{"compound": "InAsO4", "space_group": "Pbcn", "method": "r²SCAN", "density ρ [g/cm3]": 6.37, "decomposition energy (negative if stable) [meV/atom]": -85, "cohesive energy E_c [eV per atom]": 4.37}
{"compound": "Hf3Mo6C8", "space_group": "#162", "method": "r²SCAN", "density ρ [g/cm3]": 10.22, "decomposition energy (negative if stable) [meV/atom]": 123, "cohesive energy E_c [eV per atom]": 7.07, "density of states at the Fermi energy [per eV per atom]": 0.60}
{"compound": "Mg2Au3TaO6", "space_group": "#12", "method": "r²SCAN", "density ρ [g/cm3]": 9.85, "decomposition energy (negative if stable) [meV/atom]": 38, "cohesive energy E_c [eV per atom]": 5.15}
{"compound": "Hf2Sn", "space_group": "C2/m", "method": "r²SCAN", "density ρ [g/cm3]": 11.98, "decomposition energy (negative if stable) [meV/atom]": 26, "cohesive energy E_c [eV per atom]": 5.69, "density of states at the Fermi energy [per eV per atom]": 0.49}
{"compound": "FeNi2B", "space_group": "#62", "method": "r²SCAN", "density ρ [g/cm3]": 8.02, "decomposition energy (negative if stable) [meV/atom]": 37, "cohesive energy E_c [eV per atom]": 5.24, "density of states at the Fermi energy [per eV per atom]": 0.53}
{"compound": "LiCaTeI", "space_group": "P-3m1", "method": "r2SCAN+rVV10", "density ρ [g/cm3]": 3.95, "decomposition energy (negative if stable) [meV/atom]": 32, "cohesive energy E_c [eV per atom]": 3.55}
{"compound": "Tl3Si26", "space_group": "#160", "method": "r2SCAN+rVV10", "density ρ [g/cm3]": 3.61, "decomposition energy (negative if stable) [meV/atom]": 42, "cohesive energy E_c [eV per atom]": 4.52, "density of states at the Fermi energy [per eV per atom]": 0.06}
{"compound": "brizziite (NaSbO3)", "method": "r2SCAN+rVV10", "density ρ [g/cm3]": 5.01, "decomposition energy (negative if stable) [meV/atom]": -75, "cohesive energy E_c [eV per atom]": 4.33, "lab value": "density 4.8 g/cm³ (powder, commercial grade, about 95% pure)"}